| Formula | Space group | Method | Result |
|---|---|---|---|
| Y<sub>3</sub>TaB<sub>7</sub> | No. 63 | r2SCAN meta-GGA | EFG V<sub>zz</sub> (Ta) 11.6 ×10²¹ V/m²; EFG asymmetry parameter η at the Ta site 0.14; abs(C<sub>Q</sub>) for Ta 887 MHz; highest ν<sub>NQR</sub>(Ta) 190 MHz |
| Na<sub>2</sub>MgSi<sub>5</sub>O<sub>12</sub> | No. 13 | r2SCAN meta-GGA | EFG V<sub>zz</sub> (Mg) -0.33 ×10²¹ V/m²; EFG asymmetry parameter η at the Mg site 0.52; abs(C<sub>Q</sub>) for Mg 1.59 MHz; highest ν<sub>NQR</sub>(Mg) 0.455 MHz |
| Fe<sub>4</sub>Pd<sub>15</sub>Cu | No. 123 | r2SCAN meta-GGA | EFG V<sub>zz</sub> (Cu) 0.43 ×10²¹ V/m²; EFG asymmetry parameter η at the Cu site 0.00; abs(C<sub>Q</sub>) for Cu 2.30 MHz; highest ν<sub>NQR</sub>(Cu) 1.15 MHz |
| YPdAg<sub>2</sub> | No. 63 | r2SCAN meta-GGA | EFG V<sub>zz</sub> (Ag) 2.14 ×10²¹ V/m²; EFG asymmetry parameter η at the Ag site 0.85 |
| Ta4GeSi | P4/mcc | r2SCAN meta-GGA | EFG V<sub>zz</sub> (Ta) 12.6 ×10²¹ V/m²; EFG asymmetry parameter η at the Ta site 0.39; abs(C<sub>Q</sub>) for Ta 963 MHz; highest ν<sub>NQR</sub>(Ta) 203 MHz; EFG V<sub>zz</sub> (Ge) 12.1 ×10²¹ V/m²; EFG asymmetry parameter η at the Ge site 0.00 |
| praseodymium aluminate | No. 167 | r2SCAN meta-GGA | EFG V<sub>zz</sub> (Al) 0.139 ×10²¹ V/m²; EFG asymmetry parameter η at the Al site 0.00; abs(C<sub>Q</sub>) for Al 0.494 MHz; highest ν<sub>NQR</sub>(Al) 0.148 MHz; EFG V<sub>zz</sub> (O) 2.09 ×10²¹ V/m²; EFG asymmetry parameter η at the O site 0.41 |
| LiNO3·3H2O | Cmcm | r2SCAN+rVV10 | EFG V<sub>zz</sub> (Li) 0.156 ×10²¹ V/m²; EFG asymmetry parameter η at the Li site 0.17; abs(C<sub>Q</sub>) for Li 0.151 MHz; highest ν<sub>NQR</sub>(Li) 0.076 MHz; EFG V<sub>zz</sub> (N) -0.33 ×10²¹ V/m²; EFG asymmetry parameter η at the N site 0.73 |
| K<sub>6</sub>HBr<sub>3</sub>Cl<sub>2</sub> | No. 12 | r2SCAN+rVV10 | EFG V<sub>zz</sub> (H) -0.007 ×10²¹ V/m²; EFG asymmetry parameter η at the H site 0.41; abs(C<sub>Q</sub>) for H 0.0005 MHz; highest ν<sub>NQR</sub>(H) 0.0004 MHz; EFG V<sub>zz</sub> (Cl) -0.88 ×10²¹ V/m²; EFG asymmetry parameter η at the Cl site 0.01 |
| MgCo<sub>4</sub>Si<sub>6</sub> | No. 121 | r2SCAN meta-GGA | EFG V<sub>zz</sub> (Mg) 2.08 ×10²¹ V/m²; EFG asymmetry parameter η at the Mg site 0.00; abs(C<sub>Q</sub>) for Mg 10.0 MHz; highest ν<sub>NQR</sub>(Mg) 3.00 MHz; EFG V<sub>zz</sub> (Co) -3.06 ×10²¹ V/m²; EFG asymmetry parameter η at the Co site 0.45 |
| La<sub>6</sub>C<sub>2</sub>NCl<sub>3</sub> | No. 12 | r2SCAN meta-GGA | EFG V<sub>zz</sub> (C) 0.55 ×10²¹ V/m²; EFG asymmetry parameter η at the C site 0.02; EFG V<sub>zz</sub> (N) 0.47 ×10²¹ V/m²; EFG asymmetry parameter η at the N site 0.13; abs(C<sub>Q</sub>) for N 0.231 MHz; highest ν<sub>NQR</sub>(N) 0.181 MHz |
| silver(I) selenide | No. 129 | r2SCAN+rVV10 | EFG V<sub>zz</sub> (Ag) -14.6 ×10²¹ V/m²; EFG asymmetry parameter η at the Ag site 0.04; EFG V<sub>zz</sub> (Se) 3.72 ×10²¹ V/m²; EFG asymmetry parameter η at the Se site 0.00 |
| Na<sub>2</sub>MnHf<sub>2</sub>Te<sub>6</sub> | No. 12 | r2SCAN+rVV10 | EFG V<sub>zz</sub> (Na) 0.127 ×10²¹ V/m²; EFG asymmetry parameter η at the Na site 0.75; abs(C<sub>Q</sub>) for Na 0.320 MHz; highest ν<sub>NQR</sub>(Na) 0.174 MHz; EFG V<sub>zz</sub> (Mn) -0.85 ×10²¹ V/m²; EFG asymmetry parameter η at the Mn site 0.53 |
| EuNi<sub>2</sub>P<sub>4</sub> | No. 70 | r2SCAN meta-GGA | EFG V<sub>zz</sub> (Eu) 6.53 ×10²¹ V/m²; EFG asymmetry parameter η at the Eu site 0.77; abs(C<sub>Q</sub>) for Eu 143 MHz; highest ν<sub>NQR</sub>(Eu) 39.2 MHz; EFG V<sub>zz</sub> (Ni) -1.89 ×10²¹ V/m²; EFG asymmetry parameter η at the Ni site 0.43 |
| Ba3Si2N4 | Imma | r2SCAN meta-GGA | EFG V<sub>zz</sub> (Si) 1.90 ×10²¹ V/m²; EFG asymmetry parameter η at the Si site 0.12 |
| V<sub>3</sub>GeN | No. 63 | r2SCAN meta-GGA | EFG V<sub>zz</sub> (Ge) 7.37 ×10²¹ V/m²; EFG asymmetry parameter η at the Ge site 0.61; abs(C<sub>Q</sub>) for Ge 34.9 MHz; highest ν<sub>NQR</sub>(Ge) 5.64 MHz; EFG V<sub>zz</sub> (N) -1.21 ×10²¹ V/m²; EFG asymmetry parameter η at the N site 0.54 |
| erlichmanite (osmium disulfide) | - | r2SCAN meta-GGA | EFG V<sub>zz</sub> (S) 12.9 ×10²¹ V/m²; EFG asymmetry parameter η at the S site 0.00; abs(C<sub>Q</sub>) for S 21.7 MHz; highest ν<sub>NQR</sub>(S) 10.8 MHz |
| RhAu<sub>4</sub>Zn<sub>5</sub> | No. 123 | r2SCAN meta-GGA | EFG V<sub>zz</sub> (Rh) 2.77 ×10²¹ V/m²; EFG asymmetry parameter η at the Rh site 0.00 |
| Y3Cu | P4/mmm | r2SCAN meta-GGA | EFG V<sub>zz</sub> (Cu) -0.30 ×10²¹ V/m²; EFG asymmetry parameter η at the Cu site 0.76; abs(C<sub>Q</sub>) for Cu 1.61 MHz; highest ν<sub>NQR</sub>(Cu) 0.881 MHz |
| PuP<sub>2</sub>O<sub>6</sub>F<sub>2</sub> | No. 12 | r2SCAN+rVV10 | EFG V<sub>zz</sub> (P) 5.75 ×10²¹ V/m²; EFG asymmetry parameter η at the P site 0.02; EFG V<sub>zz</sub> (F) 17.2 ×10²¹ V/m²; EFG asymmetry parameter η at the F site 0.03 |
| Pd2Zn | P2/m | r2SCAN meta-GGA | EFG V<sub>zz</sub> (Zn) -1.64 ×10²¹ V/m²; EFG asymmetry parameter η at the Zn site 0.73; abs(C<sub>Q</sub>) for Zn 4.85 MHz; highest ν<sub>NQR</sub>(Zn) 1.34 MHz |
| SrZrN<sub>2</sub> | No. 141 | r2SCAN meta-GGA | EFG V<sub>zz</sub> (Sr) 10.3 ×10²¹ V/m²; EFG asymmetry parameter η at the Sr site 0.00; abs(C<sub>Q</sub>) for Sr 76.2 MHz; highest ν<sub>NQR</sub>(Sr) 12.7 MHz; EFG V<sub>zz</sub> (Zr) -22.1 ×10²¹ V/m²; EFG asymmetry parameter η at the Zr site 0.00 |
| Sr<sub>2</sub>Ga<sub>2</sub>Ge | No. 12 | r2SCAN meta-GGA | EFG V<sub>zz</sub> (Ge) -6.42 ×10²¹ V/m²; EFG asymmetry parameter η at the Ge site 0.01; abs(C<sub>Q</sub>) for Ge 30.4 MHz; highest ν<sub>NQR</sub>(Ge) 5.07 MHz |
| Mo<sub>2</sub>Rh<sub>3</sub>Pt<sub>3</sub> | No. 187 | r2SCAN meta-GGA | EFG V<sub>zz</sub> (Rh) 0.96 ×10²¹ V/m²; EFG asymmetry parameter η at the Rh site 0.89 |
| NaPdUSe<sub>3</sub> | No. 63 | r2SCAN meta-GGA | EFG V<sub>zz</sub> (Na) 0.23 ×10²¹ V/m²; EFG asymmetry parameter η at the Na site 0.11; abs(C<sub>Q</sub>) for Na 0.583 MHz; highest ν<sub>NQR</sub>(Na) 0.292 MHz |